Calculated properties

Calculations on Be1 Cu3 O4 (space group P-43m) with HSE03+SOC (remark: without LO-TO splitting) yield a highest optical phonon frequency at Γ of 739 cm-1.

With DFT-LDA, we obtain for Rh3 W1 (space group Pm-3m) a DOS within ~0.2 eV of EF of 0.726 states/eV per atom and an average Fermi velocity of 4.020 10⁵ m/s.

Calculations on In1 Nb1 S3 (space group P21/m) (ε_biax = +0.5% in the (100) plane) with DFT-LDA yield a DOS within ~0.2 eV of EF of 0.217 states/eV per atom.

Calculations on Mg3 S1 Te2 (space group Imm2) with LAK yield a formation energy per atom of -1.17 eV per atom.

With r2SCAN meta-GGA, we obtain for Ba3 Ni1 O4 (space group R-3c) (uniaxially strained by +2% along [0001], zero transverse strain) a nearest-neighbor distance averaged over all atoms of 2.284 angstrom, a smallest first-neighbour distance of barium of 2.747 angstrom and a distance from barium to the furthest atom in its first coordination sphere of 2.925 angstrom.

With r2SCAN meta-GGA, we obtain for IrRh6In (space group P4/mmm) (-1.5% uniaxial strain along [001]) a cell volume per atom of 14.4 Å³/atom.

With DFT (PBEsol), we obtain for RbKCu2C4 (space group P-4m2) (at 4 GPa) an electron effective mass m* of 0.29 m₀.

With r2SCAN meta-GGA, we obtain for Cd5 Sn3 (space group P4/mmm) an a of 3.258 angstrom, a lattice parameter c of 18.16 angstrom, a calculated density of 7.910 g/cc and a nearest-neighbor distance averaged over all atoms of 3.174 angstrom.

With SevenNet-l3i5+D3(BJ) (machine-learned potential), we obtain for Ge1 N1 O2 Y1 (space group Imma) (remark: without LO-TO splitting) a highest optical phonon frequency at Γ of 776 cm-1.

With MACE-MPA-0 (machine-learned potential), we obtain for Lu3 O14 Ta2 Y3 (space group C2) a minimum optical phonon frequency ω_min at the Γ point (imaginary modes negative) of 62.15 cm-1.

With r2SCAN meta-GGA, we obtain for Nb5 Ta2 (space group I4/mmm) (+2% (001) biaxial strain, out-of-plane dimension fixed) a nearest-neighbor distance averaged over all atoms of 2.895 angstrom, a smallest first-neighbour distance of niobium of 2.893 angstrom and a distance from niobium to the furthest atom in its first coordination sphere of 2.900 angstrom.

With HSE06 hybrid DFT, we obtain for Co1 Ni1 Ru1 Ta1 (space group Pmmm) a DOS within ~0.2 eV of EF of 0.286 states/eV per atom, a spin polarization near the Fermi level of -39.55 % and a maximum local spin moment of 1.791 μB.